Computed values

Within r2SCAN+rVV10, the 121Sb Mössbauer parameters of La2Au2Sb (space group P4/mbm) is found to have a Sb Mössbauer isomer shift with respect to InSb of -0.08 mm/s, a signed quadrupole coupling constant (QCC) of Sb of 11.28 mm/s, a zz component of the Sb electric-field-gradient tensor in its principal axis system of -25.7 ×10²¹ V/m² and an asymmetry parameter of the electric field gradient at Sb of 0.00. The 121Sb Mössbauer parameters of La4Bi2SbP (space group P2/m) was studied in r2SCAN+rVV10, where its Sb Mössbauer isomer shift with respect to InSb equals 1.04 mm/s, its signed quadrupole coupling constant (QCC) of Sb equals 0.44 mm/s, its zz component of the Sb electric-field-gradient tensor in its principal axis system equals -0.99 ×10²¹ V/m² and its asymmetry parameter of the electric field gradient at Sb equals 0.67. Within DFT-r2SCAN, the 121Sb Mössbauer parameters of Ba2SbO5 (space group Pnma) is found to have a Sb Mössbauer isomer shift with respect to InSb of 7.81 mm/s, a signed quadrupole coupling constant (QCC) of Sb of 5.61 mm/s, a zz component of the Sb electric-field-gradient tensor in its principal axis system of -12.8 ×10²¹ V/m² and an asymmetry parameter of the electric field gradient at Sb of 0.22. Within r2SCAN+rVV10, the 121Sb Mössbauer parameters of Mn3Sb2O4I4 (space group Cmce) is found to have a Sb Mössbauer isomer shift with respect to InSb of -3.71 mm/s, a signed quadrupole coupling constant (QCC) of Sb of 16.64 mm/s, a zz component of the Sb electric-field-gradient tensor in its principal axis system of -38.0 ×10²¹ V/m² and an asymmetry parameter of the electric field gradient at Sb of 0.53. The 121Sb Mössbauer spectrum of Rb4Na2BiSb (space group P-6m2) was studied in r2SCAN+rVV10, where its Sb Mössbauer isomer shift with respect to InSb equals 0.98 mm/s, its signed quadrupole coupling constant (QCC) of Sb equals 0.58 mm/s, its zz component of the Sb electric-field-gradient tensor in its principal axis system equals -1.32 ×10²¹ V/m² and its asymmetry parameter of the electric field gradient at Sb equals 0.00. Within r2SCAN+rVV10, the 121Sb Mössbauer parameters of Sc4Bi3Sb (space group P2/c) is found to have a Sb Mössbauer isomer shift with respect to InSb of 1.36 mm/s and a signed quadrupole coupling constant (QCC) of Sb of -0.03 mm/s. Within r2SCAN+rVV10, the 121Sb Mössbauer spectrum of NaAu2Sb2 (space group C2/m) is found to have a Sb Mössbauer isomer shift with respect to InSb of -0.86 mm/s, a signed quadrupole coupling constant (QCC) of Sb of -5.24 mm/s, a zz component of the Sb electric-field-gradient tensor in its principal axis system of 12.0 ×10²¹ V/m² and an asymmetry parameter of the electric field gradient at Sb of 0.55. The 121Sb Mössbauer parameters of RbCo2SbCl8 (space group R-3) was studied in r2SCAN+rVV10, where its Sb Mössbauer isomer shift with respect to InSb equals -10.59 mm/s, its signed quadrupole coupling constant (QCC) of Sb equals 0.25 mm/s, its zz component of the Sb electric-field-gradient tensor in its principal axis system equals -0.58 ×10²¹ V/m² and its asymmetry parameter of the electric field gradient at Sb equals 0.00. Within r2SCAN+rVV10, the 121Sb Mössbauer parameters of hexagonal GST225 is found to have a Sb Mössbauer isomer shift with respect to InSb of -5.85 mm/s, a signed quadrupole coupling constant (QCC) of Sb of -1.25 mm/s, a zz component of the Sb electric-field-gradient tensor in its principal axis system of 2.86 ×10²¹ V/m² and an asymmetry parameter of the electric field gradient at Sb of 0.00. The 121Sb Mössbauer spectrum of Mg8In2Sb (space group C2/m) was studied in DFT-r2SCAN, where its Sb Mössbauer isomer shift with respect to InSb equals -0.97 mm/s, its signed quadrupole coupling constant (QCC) of Sb equals -1.67 mm/s, its zz component of the Sb electric-field-gradient tensor in its principal axis system equals 3.81 ×10²¹ V/m² and its asymmetry parameter of the electric field gradient at Sb equals 0.36. Within DFT-r2SCAN, the 121Sb Mössbauer parameters of Ag6ZnSb (space group P4/mmm) is found to have a Sb Mössbauer isomer shift with respect to InSb of -1.34 mm/s, a signed quadrupole coupling constant (QCC) of Sb of 3.92 mm/s, a zz component of the Sb electric-field-gradient tensor in its principal axis system of -8.95 ×10²¹ V/m² and an asymmetry parameter of the electric field gradient at Sb of 0.00. Within DFT-r2SCAN, the 121Sb Mössbauer parameters of Ni6PtSb (space group P-6m2) is found to have a Sb Mössbauer isomer shift with respect to InSb of 2.62 mm/s, a signed quadrupole coupling constant (QCC) of Sb of -1.04 mm/s, a zz component of the Sb electric-field-gradient tensor in its principal axis system of 2.36 ×10²¹ V/m² and an asymmetry parameter of the electric field gradient at Sb of 0.00. Within DFT-r2SCAN, the 121Sb Mössbauer parameters of Ti5Ga2Sb2 (space group Cmce) is found to have a Sb Mössbauer isomer shift with respect to InSb of 1.39 mm/s, a signed quadrupole coupling constant (QCC) of Sb of -3.52 mm/s, a zz component of the Sb electric-field-gradient tensor in its principal axis system of 8.03 ×10²¹ V/m² and an asymmetry parameter of the electric field gradient at Sb of 0.65. The 121Sb Mössbauer parameters of SrPdSbO6 (space group P312) was studied in DFT-r2SCAN, where its Sb Mössbauer isomer shift with respect to InSb equals 7.30 mm/s, its signed quadrupole coupling constant (QCC) of Sb equals -2.32 mm/s, its zz component of the Sb electric-field-gradient tensor in its principal axis system equals 5.29 ×10²¹ V/m² and its asymmetry parameter of the electric field gradient at Sb equals 0.00. The 121Sb Mössbauer parameters of PrMo2SbO9 (space group C2/c) was studied in DFT-r2SCAN, where its Sb Mössbauer isomer shift with respect to InSb equals -3.77 mm/s, its signed quadrupole coupling constant (QCC) of Sb equals 17.60 mm/s, its zz component of the Sb electric-field-gradient tensor in its principal axis system equals -40.1 ×10²¹ V/m² and its asymmetry parameter of the electric field gradient at Sb equals 0.04. Within r2SCAN+rVV10, the 121Sb Mössbauer parameters of cubic Cs2NaSbCl6 is found to have a Sb Mössbauer isomer shift with respect to InSb of -10.98 mm/s and a signed quadrupole coupling constant (QCC) of Sb of 0.00 mm/s.